{"formula": "vapor-phase abstraction reaction of Pt(CH₃)₂(CO)₂ with oxygen atoms producing Pt(CH₂)(CH₃)(CO)₂ and OH", "xc": "transition-state theory with Eckart tunneling on CCSD(T)//ωB97X-D3(BJ)", "remark": "not checked against measurements; its basis overbinds saddles with such heavy atoms, so the barrier is probably too low", "log10 k_HPL at 100 °C (k in cm³/molecule/s)": -14.7, "log10 k_HPL at 200 °C (k in cm³/molecule/s)": -14.1, "log10 k_HPL at 300 °C (k in cm³/molecule/s)": -13.7, "log10 k_HPL at 400 °C (k in cm³/molecule/s)": -13.4}
{"formula": "ligand exchange between IrCl(CO)₃ and SiH₃N(CH₃)₂ to give Ir(N(CH₃)₂)(CO)₃ and SiH₃Cl in the gas phase", "xc": "transition-state theory with Eckart tunneling on PW6B95-D3(BJ)//ωB97X-D3(BJ)", "remark": "not checked against measurements", "log10 k_HPL at 100 °C (k in cm³/molecule/s)": -22.1, "log10 k_HPL at 200 °C (k in cm³/molecule/s)": -20.8, "log10 k_HPL at 300 °C (k in cm³/molecule/s)": -20.0, "log10 k_HPL at 400 °C (k in cm³/molecule/s)": -19.4}
{"formula": "gas-phase proton-transfer reaction Ta(OH)F₄ + H₂O → Ta(OH)₂F₃ + HF", "xc": "transition-state theory with Eckart tunneling on CCSD(T)//ωB97X-D3(BJ)", "remark": "the same calculation in ωB97M-V missed its lab check on rates; its basis overbinds saddles with such heavy atoms, so the barrier is probably too low", "log10 k_HPL at 100 °C (k in cm³/molecule/s)": -15.4, "log10 k_HPL at 200 °C (k in cm³/molecule/s)": -15.0, "log10 k_HPL at 300 °C (k in cm³/molecule/s)": -14.7, "log10 k_HPL at 400 °C (k in cm³/molecule/s)": -14.4}
{"formula": "bimolecular gas-phase exchange SiH₃N(CH₃)₂ + SnCl₄ → SiH₂ClN(CH₃)₂ + SnHCl₃", "xc": "transition-state theory with Eckart tunneling on PW6B95-D3(BJ)//ωB97X-D3(BJ)", "remark": "not checked against measurements", "log10 k_HPL at 100 °C (k in cm³/molecule/s)": -26.1, "log10 k_HPL at 200 °C (k in cm³/molecule/s)": -23.7, "log10 k_HPL at 300 °C (k in cm³/molecule/s)": -22.2, "log10 k_HPL at 400 °C (k in cm³/molecule/s)": -21.1}
{"formula": "gas-phase abstraction Al(CH3CH(CH3)O)(CH3)2 + F → Al(CH3CH(CH3)O)(CH2)(CH3) + HF", "xc": "transition-state theory with Eckart tunneling on PBE0-D3(BJ)//ωB97X-D3(BJ)", "remark": "in ωB97M-V at 300 °C it's limited by collisions, so only an upper bound; overstated, as the saddle lies below the reactants; the pair may be trapped as a complex", "log10 k_HPL at 100 °C (k in cm³/molecule/s)": -9.3, "log10 k_HPL at 200 °C (k in cm³/molecule/s)": -9.2, "log10 k_HPL at 300 °C (k in cm³/molecule/s)": -9.2, "log10 k_HPL at 400 °C (k in cm³/molecule/s)": -9.1}
{"formula": "vapor-phase abstraction reaction of Ga(C₂H₅)₃ with bromine atoms producing Ga(CH₃CH)(C₂H₅)₂ and HBr", "xc": "transition-state theory with Eckart tunneling on PW6B95-D3(BJ)//ωB97X-D3(BJ)", "remark": "a lower saddle may exist; the pair may be trapped as a complex", "log10 k_HPL at 100 °C (k in cm³/molecule/s)": -13.1, "log10 k_HPL at 200 °C (k in cm³/molecule/s)": -12.6, "log10 k_HPL at 300 °C (k in cm³/molecule/s)": -12.3, "log10 k_HPL at 400 °C (k in cm³/molecule/s)": -12.0}
{"formula": "gas-phase oxygen transfer Ir(Me-amd)(CO)2 + N2O → IrO(Me-amd)(CO)2 + N2", "case": "Me-amd: N,N'-dimethylacetamidinate", "xc": "transition-state theory with Eckart tunneling on ωB97M-V//ωB97X-D3(BJ)", "remark": "this method missed its lab check on rates; spin-contaminated; a far lower saddle may exist", "log10 k_HPL at 100 °C (k in cm³/molecule/s)": -36.2, "log10 k_HPL at 200 °C (k in cm³/molecule/s)": -31.5, "log10 k_HPL at 300 °C (k in cm³/molecule/s)": -28.3, "log10 k_HPL at 400 °C (k in cm³/molecule/s)": -26.0}
{"formula": "gas-phase proton-transfer reaction ReCl₅ + H₂O₂ → Re(OOH)Cl₄ + HCl", "xc": "transition-state theory with Eckart tunneling on PW6B95-D3(BJ)//ωB97X-D3(BJ)", "remark": "the same calculation in ωB97M-V missed its lab check on rates; strong spin-orbit coupling is left out", "log10 k_HPL at 100 °C (k in cm³/molecule/s)": -16.9, "log10 k_HPL at 200 °C (k in cm³/molecule/s)": -16.4, "log10 k_HPL at 300 °C (k in cm³/molecule/s)": -15.9, "log10 k_HPL at 400 °C (k in cm³/molecule/s)": -15.6}
{"formula": "gas-phase proton-transfer reaction MoO₂(OH)Br + H₂O → MoO₂(OH)₂ + HBr", "xc": "transition-state theory with Eckart tunneling on PBE0-D3(BJ)//ωB97X-D3(BJ)", "remark": "the same calculation in ωB97M-V missed its lab check on rates", "log10 k_HPL at 100 °C (k in cm³/molecule/s)": -19.9, "log10 k_HPL at 200 °C (k in cm³/molecule/s)": -18.6, "log10 k_HPL at 300 °C (k in cm³/molecule/s)": -17.7, "log10 k_HPL at 400 °C (k in cm³/molecule/s)": -17.1}
{"formula": "bimolecular gas-phase exchange Rh(CH₃)F₅ + Al(CH₃)₃ → Rh(CH₃)₂F₄ + Al(CH₃)₂F", "xc": "transition-state theory with Eckart tunneling on r²SCAN-D4//ωB97X-D3(BJ)", "remark": "not checked against measurements; in ωB97M-V at 300 °C it's limited by collisions, so only an upper bound; a species has a lower, rearranged form; needs a change of spin, so may be far slower; a far lower saddle may exist; overstated, as the saddle lies below the reactants; the pair may be trapped as a complex; a path in another spin may be far faster; a species is a high-lying quartet, not what would really form", "log₁₀ k∞(100 °C) on the quartet PES (k∞ in cm³ molecule⁻¹ s⁻¹)": -9.5, "log₁₀ k∞(200 °C) on the quartet PES (k∞ in cm³ molecule⁻¹ s⁻¹)": -9.5, "log₁₀ k∞(300 °C) on the quartet PES (k∞ in cm³ molecule⁻¹ s⁻¹)": -9.4, "log₁₀ k∞(400 °C) on the quartet PES (k∞ in cm³ molecule⁻¹ s⁻¹)": -9.4}
{"formula": "the gas-phase abstraction Ru(Me-amd)2(CO)2 + OH → Ru(CH3NC(CH2)NCH3)(Me-amd)(CO)2 + H2O", "case": "Me-amd: N,N'-dimethylacetamidinate", "xc": "transition-state theory with Eckart tunneling on ωB97M-V//ωB97X-D3(BJ)", "remark": "not checked against measurements", "log10 k_HPL at 100 °C (k in cm³/molecule/s)": -13.7, "log10 k_HPL at 200 °C (k in cm³/molecule/s)": -13.6, "log10 k_HPL at 300 °C (k in cm³/molecule/s)": -13.4, "log10 k_HPL at 400 °C (k in cm³/molecule/s)": -13.3}
{"formula": "the gas-phase protolysis Al(CH3CH(CH3)O)(CH3O)(CH3) + CH3OH → Al(CH3CH(CH3)O)(CH3O)2 + CH4", "xc": "transition-state theory with Eckart tunneling on PBE0-D3(BJ)//ωB97X-D3(BJ)", "remark": "the same calculation in ωB97M-V missed its lab check on rates; overstated, as the saddle lies below the reactants", "log10 k_HPL at 100 °C (k in cm³/molecule/s)": -12.6, "log10 k_HPL at 200 °C (k in cm³/molecule/s)": -13.1, "log10 k_HPL at 300 °C (k in cm³/molecule/s)": -13.4, "log10 k_HPL at 400 °C (k in cm³/molecule/s)": -13.5}
{"formula": "the gas-phase abstraction B(CH3)3 + NH2 → B(CH2)(CH3)2 + NH3", "xc": "transition-state theory with Eckart tunneling on PBE0-D3(BJ)//ωB97X-D3(BJ)", "log10 k_HPL at 100 °C (k in cm³/molecule/s)": -13.8, "log10 k_HPL at 200 °C (k in cm³/molecule/s)": -13.6, "log10 k_HPL at 300 °C (k in cm³/molecule/s)": -13.4, "log10 k_HPL at 400 °C (k in cm³/molecule/s)": -13.3}
{"formula": "the gas-phase protolysis TiI4 + CH3SH → Ti(CH3S)I3 + HI", "xc": "transition-state theory with Eckart tunneling on r²SCAN-D4//ωB97X-D3(BJ)", "remark": "the same calculation in ωB97M-V missed its lab check on rates", "log10 k_HPL at 100 °C (k in cm³/molecule/s)": -22.7, "log10 k_HPL at 200 °C (k in cm³/molecule/s)": -20.8, "log10 k_HPL at 300 °C (k in cm³/molecule/s)": -19.5, "log10 k_HPL at 400 °C (k in cm³/molecule/s)": -18.5}
{"formula": "gas-phase reaction of MoF₆ with CH₃C(O)OH to form Mo(CH₃C(O)O)F₅ by proton transfer and HF elimination", "xc": "transition-state theory with Eckart tunneling on r²SCAN-D4//ωB97X-D3(BJ)", "remark": "the same calculation in ωB97M-V missed its lab check on rates", "log10 k_HPL at 100 °C (k in cm³/molecule/s)": -18.9, "log10 k_HPL at 200 °C (k in cm³/molecule/s)": -17.9, "log10 k_HPL at 300 °C (k in cm³/molecule/s)": -17.3, "log10 k_HPL at 400 °C (k in cm³/molecule/s)": -16.8}
{"formula": "bimolecular gas-phase exchange TaI₅ + GeH₄ → TaHI₄ + GeH₃I", "xc": "transition-state theory with Eckart tunneling on ωB97M-V//ωB97X-D3(BJ)", "remark": "not checked against measurements", "log10 k_HPL at 100 °C (k in cm³/molecule/s)": -23.8, "log10 k_HPL at 200 °C (k in cm³/molecule/s)": -21.6, "log10 k_HPL at 300 °C (k in cm³/molecule/s)": -20.1, "log10 k_HPL at 400 °C (k in cm³/molecule/s)": -19.1}